Simulation summary

Sr4Cu2WMoO12 in P4/m
functional: r2SCAN
vibrational free energy at 50 K: 58 meV atom⁻¹
vibrational free energy at 100 K: 55 meV atom⁻¹
vibrational free energy at 200 K: 44 meV atom⁻¹
vibrational free energy at 298 K: 23 meV atom⁻¹
vibrational free energy at 600 K: -76 meV atom⁻¹
vibrational free energy at 1000 K: -264 meV atom⁻¹

monoclinic FeNiS4 in P21/c
functional: r2SCAN
rms atomic displacement of nickel per Cartesian direction at 0 K: 0.041 Å
rms atomic displacement of iron per Cartesian direction at 0 K: 0.036 Å
rms atomic displacement of sulfur per Cartesian direction at 0 K: 0.043 Å